rev-vdW-DF2 gives O [C2/m] (under an applied pressure of 4.5 GPa) a volume of 9.9 Å³/atom. DFT-PBEsol gives PdNiInBi [P4mm] a volume of 18.7 Å³/atom. DFT-r2SCAN predicts that ordered Ta2.5Nb2.5Mn [Pmmm] has a volume of 16.8 Å³/atom. SG4 predicts that Pb4Sn3S6Se [Cm] (-1% uniaxial strain parallel to [010]) has a volume of 24.9 Å³/atom. PET-OMat-S (machine-learned potential) gives CrPd5As [P4/mmm] (remark: not the ground state) a volume of 15.9 Å³/atom. DFT-HSE06 predicts that YbNi2As2 [I4/mmm] (+1% (100) biaxial strain) has a volume of 16.3 Å³/atom. PET-OMat-S+D3(BJ) (machine-learned potential) gives La2SnBr2 [R-3m] (+1% biaxial strain in the (0001) plane) a volume of 35.2 Å³/atom. DFT-r2SCAN predicts that NaNbS3 [Amm2] has a volume of 23.7 Å³/atom.